Computed values

Compound  Symmetry  System  Method  Remark  Result
VRh  P4/mmm  Fe substituting for V, 1 in 16  DFT-r2SCAN  doubtful: it includes the strain energy of another functional's geometry  ΔE_sub 0.6 eV
Ca2AgAuAs2  P-6m2  (11-20) surface, 6.6 Å film  DFT-HSE06  -  computed energy band gap 0.6 eV
HfSbS4  C2/m  isolated sheet, 1 layer  mTASK  -  computed energy band gap 0.0 eV
Ca7Pd2Au2(010)  Imm2  22.9 Å film  DFT-HSE06  doubtful: it includes the strain energy of another functional's geometry  specific surface energy 0.7 J m-2